Computed values

cubic diamond (carbon), sodium at a substitutional site (Na_C), charge +1, 2 unpaired electrons, no free-carrier scattering by PBEsol (partly with r2SCAN force constants) + T-matrix and Boltzmann transport (remark: the same calculation in r2SCAN missed its lab check on dopants that give free carriers; leaves out scattering by the defect's spin or reorientation; rough, as it's largely extrapolated to long waves; rough, as its spin state depends on the k-points; sensitive to a small gap between the defect's levels) → lattice thermal conductivity at 300 K for a defect concentration of 1 × 10²¹ cm⁻³ 154 W/(m·K)
one Pb atom on free-standing monolayer 1H-WS2 with one S vacancy in the upper face, where it lands from above by r2SCAN+rVV10 (remark: this method missed its lab check) → z coordinate relative to the sheet's mid-plane 2.45 angstrom
gas-phase dissociative electron attachment e⁻ + dmamp → (CH3)2NCH2C(CH3)2⁻ + O, parent molecule: 1-dimethylamino-2-methyl-2-propoxyl radical by r2SCAN-D4//ωB97X-D3(BJ) (remark: not checked against measurements) → thermodynamic energy threshold E_thr at 0 K 4.06 eV
one added water molecule (whole or as two hydroxyls) in amorphous In-Ga-Zn oxide (In:Ga:Zn = 5:1:6), at a site beside a void where it rests at charge 0 as two hydroxyls, with O bonded to Zn at 2.01 Å, Zn at 2.18 Å, In at 2.21 Å, and O bonded to Ga at 2.04 Å, In at 2.35 Å, Zn at 2.38 Å by HISS (remark: a learned potential made the glass; not checked against measurements, and a related check on crystals missed; one site in one model; includes a lasting rearrangement of the glass) → energy of the hydroxyl pair with respect to the undissociated molecule -0.57 eV
a-In–Ga–Zn–O with cation ratio In:Ga:Zn = 5:1:3, O atom (bonded to 3 In; to 2 In and 1 Ga without the defect; 2.79 Å from the defect) at an O vacancy holding one H (charge -1; as H on metal; the missing O was bonded to 3 In and 1 Zn; nearest metals In at 1.7 Å, Zn at 2.1 Å, In at 2.5 Å, In at 2.6 Å and In at 3.4 Å) by HSE06 on r2SCAN geometries (remark: such values missed their lab check; a learned potential made the glass; it may ionize in a larger cell; metals trap two of the electrons, and in HSE06 such forms are almost never as stable as charge +1) → ¹⁷O quadrupolar coupling constant C_Q 6.19 MHz
zinc-blende GaAs (space group F-43m), Ga on As's site, charge +1, spin 3/2, about Td symmetry, nucleus: As with 4 Ga at 2.45 Å, 8.03 Å from the atom with the most spin, mean of 12 alike by HSE (remark: the ground state is unsure; the isotropic part lacks core polarization; in a test radical the isotropic part was over 25% off the all-electron value) → principal HFCC A(⁷⁵As), smallest in magnitude 2.85 MHz, principal HFCC A(⁷⁵As), intermediate in magnitude 2.90 MHz, principal HFCC A(⁷⁵As), greatest in magnitude 9.02 MHz
amorphous InGaZnO4 of low density (5.53 g/cm³), O atom (bonded to 3 In and 1 Zn; to 3 In without the defect; 3.90 Å from the defect) at interstitial H (charge +1; as a hydroxyl; nearest metals Zn at 2.4 Å, Zn at 2.5 Å, Zn at 2.7 Å, In at 3.1 Å and Ga at 3.4 Å) by HSE06 on r2SCAN geometries (remark: such values missed their lab check; a learned potential made the glass; includes a lasting rearrangement of the glass) → ¹⁷O quadrupolar coupling constant C_Q 2.53 MHz
anatase cell of 16 TiO2 units in which barium replaces 1 of the titanium atoms and fluorine replaces 2 of the oxygen atoms, lowest arrangement found, stress-free, space group P-4m2, the ideal anatase cell's axes a ≤ b by GGA-PBEsol (remark: not checked against measurements) → unit cell parameter a 3.773 angstrom, unit cell parameter b 3.773 angstrom, unit-cell edge length c 10.154 angstrom, cell volume per formula unit 36.14 Å3
GaN in the P63mc structure containing 9.2×10²⁰ oxygen impurities per cubic centimeter on 2.08% of the nitrogen lattice positions, periodic array of neutral dopants, at the undoped r2SCAN lattice, no spin-orbit coupling by TASK on r2SCAN geometries (remark: the same calculation in HSE06 missed its lab check) → ΔEBM (pristine host, rigid-band model, equal electron density) 1.313 eV, optical effective mass of the undoped host in the rigid-band approximation at the same electron concentration 0.406 m_0, unscreened intraband plasma energy ħω_p of the dopant-free host with the Fermi level rigidly shifted to the same electron density 1.76 eV
bare m-HfO2(001) surface, surface O atom (bonded to 4 Hf; 2.8 Å below the adsorbate-free surface's top heavy atom) beside reacted H2O (split into OH (on Hf) and H (on O)), coverage 0.95 per nm² by r2SCAN+rVV10 (remark: the surface is metastable, as it has a lower form; other products may be lower) → shortest O–Hf bond length 2.07 angstrom, maximum O–Hf bond length 2.44 angstrom
gas-phase dissociative ionization e⁻ + TaF5(OMe2) → TaF5 + Me2O⁺ + 2 e⁻ by r2SCAN-D4//ωB97X-D3(BJ) (remark: not checked against measurements) → thermodynamic energy threshold E_thr at 0 K 10.54 eV
As substituting for Si at the Σ19 (331)[1-10] symmetric tilt grain boundary in diamond-cubic Si, charge +1, one solute atom per 0.97 nm² by GGA-PBEsol (remark: not checked against measurements; no finite-size charge correction) → lowest segregation energy, referenced to a substitutional site in bulk Si (negative values favour segregation) -0.14 eV
gaseous Mo(CO)5(N2), name: pentacarbonyl(dinitrogen)molybdenum by binary-encounter-Bethe (BEB) theory on Hartree-Fock orbitals with an ωB97M-V threshold (remark: not checked against measurements; its ionization threshold is unsure; Hartree-Fock's electronic state may differ from DFT's) → total electron impact ionisation cross-section at 70 eV 20.0 Å², total electron impact ionisation cross-section at 100 eV 20.4 Å², total electron impact ionisation cross-section at 200 eV 17.4 Å², total electron impact ionisation cross-section at 500 eV 10.8 Å², total electron impact ionisation cross-section at 1000 eV 6.71 Å²
clean Ru(0001) surface, trimethylaluminium adsorbed on a full inhibitor layer of (dimethylamino)trimethylsilane (bound by SiMe3(NMe2) → SiC5H14N* + ½ H2; 1.9 per nm²), 1.57 nm² cell, gas at 10 Pa by transition-state theory on optB88-vdW//r2SCAN+rVV10 (remark: not checked against measurements; the inhibitors move aside, over an unknown barrier; with estimated vibrations) → base-10 logarithm of the equilibrium fractional coverage of the intact adsorbate at 250 °C, without reactions -6.1
stack of α-In2Se3 (fourfold side down), α-In2Se3 (fourfold side up) and α-In2Se3 (fourfold side down) (bottom to top) in AbBcA CbAaC BcCaB stacking, sites lettered from the bottom, anions in capitals by DFT-LDA (remark: not checked against measurements; the LDA lacks long-range dispersion) → interlayer binding energy per interface 10.78 meV/Å^2
H-covered silicon (001) surface with 2×1 periodicity, apart from the reaction site, containing one C atom in the nearest like top-layer site not bonded to the reaction site, reaction SiHCl3(g) → SiHCl2* + Cl* (dissociative adsorption) at the two atoms of one dimer (bare Si and bare Si), 2.36 nm² cell by HSE06-D3(BJ)//r2SCAN+rVV10 with a ωB97M-V cluster correction (remark: not checked against measurements) → adsorption energy of the reactant before it reacts (negative values mean binding) -0.58 eV, ΔE_rxn from the separated reactants to the product -2.58 eV
gaseous [(CuCl)2]⁻, doublet, rearranged, anion of: copper monochloride dimer by ωB97X-D3(BJ) → harmonic vibrational wavenumber (mode 1 of 6, in increasing order) 62 cm-1, harmonic vibrational wavenumber (mode 2 of 6, in increasing order) 100 cm-1, harmonic vibrational wavenumber (mode 3 of 6, in increasing order) 104 cm-1, harmonic vibrational wavenumber (mode 4 of 6, in increasing order) 202 cm-1, harmonic vibrational wavenumber (mode 5 of 6, in increasing order) 275 cm-1, harmonic vibrational wavenumber (mode 6 of 6, in increasing order) 387 cm-1
regular Si-O bond near the interface of SiO2 on the polar faces of 4H-SiC, 0.1 Å into the amorphous SiO2 from interface 1, the Si face, (0001), of 4H-SiC against SiO2, total charge 0, reaction: Si-O + H2O → Si-OH + H-O by r2SCAN+rVV10 + transition-state theory with a kT/h prefactor (remark: one path at one site in one model; the bonds that change differ from those named; more than one step, with one saddle converged; not checked against measurements) → log10 of the ZPE-corrected forward rate constant in s⁻¹ at 125 °C -53.2, log10 of the ZPE-corrected forward rate constant in s⁻¹ at 400 °C -25.9, common logarithm of the zero-point-corrected back-reaction rate in s⁻¹ at 125 °C 10.6, common logarithm of the zero-point-corrected back-reaction rate in s⁻¹ at 400 °C 11.8
the gas-phase protolysis Ir(MeCp)(chd) + HI → Ir(chd)I + MeCpH, MeCpH: 1-methylcyclopentadiene, chd: 1,3-cyclohexadiene by transition-state theory with Eckart tunneling on PW6B95-D3(BJ)//ωB97X-D3(BJ) (remark: the same calculation in ωB97M-V missed its lab check on rates) → log₁₀ of the rate coefficient in cm³ molecule⁻¹ s⁻¹ at 100 °C in the high-pressure limit -25.0, log₁₀ of the rate coefficient in cm³ molecule⁻¹ s⁻¹ at 200 °C in the high-pressure limit -22.7, log₁₀ of the rate coefficient in cm³ molecule⁻¹ s⁻¹ at 300 °C in the high-pressure limit -21.1, log₁₀ of the rate coefficient in cm³ molecule⁻¹ s⁻¹ at 400 °C in the high-pressure limit -20.1
the reaction CH3N(CH3)CCH2* → CH3N(CH3)CCH* + H* on Al/Ni-terminated NiAl(110) by rev-vdW-DF2 → stretched C-H bond length in the TS geometry (bond breaking) 1.64 angstrom, ν‡ (magnitude of the imaginary frequency, fixed slab) 755 cm-1, net charge on the adsorbate at the saddle point (Bader partitioning) -1.14 e, ZPVE correction to the forward barrier height -0.18 eV
CHCHCHCHC(C)O adsorbed on Ir(211) by rev-vdW-DF2 → d(C_ads–Ir_surf), shortest 2.00 angstrom, r_max(C–C), adsorbate-internal bonds 1.52 angstrom, r(C–O) within the adsorbate 1.22 angstrom
amorphous Si2N2O with 1.7 NH2, 3.4 OH and 3.4 NH per nm², reaction O-H* + SiH3Cl → O-SiH3* + HCl, 1.18 nm² cell, gas at 10 Pa by transition-state theory on optB88-vdW//r2SCAN+rVV10 (remark: r2SCAN+rVV10 missed its lab check on sticking probabilities; its edge-sharing tetrahedra may be unusually reactive; one patch of a glass that a learned potential made; the slab has a lower form; with estimated vibrations) → log10 of the site-normalized net reaction rate in s⁻¹ at 150 °C, with competing channels neglected -2.8, log10 of the site-normalized net reaction rate in s⁻¹ at 250 °C, with competing channels neglected -2.2, log10 of the site-normalized net reaction rate in s⁻¹ at 350 °C, with competing channels neglected -1.8, log10 of the site-normalized net reaction rate in s⁻¹ at 450 °C, with competing channels neglected -1.5
gaseous B(SiH3)3⁺, doublet, rearranged, cation of: tris(silyl)borane by ωB97X-D3(BJ) → shortest B–Si distance 1.876 angstrom
GaN with 33.3% cation-site La doping in the layered-hexagonal (h-BN-type) phase, layers held planar, stress-free, one quasi-random Ga32La16N48 cell by GGA-PBEsol (remark: not checked against measurements) → a lattice parameter 3.587 angstrom, cell parameter c 5.274 angstrom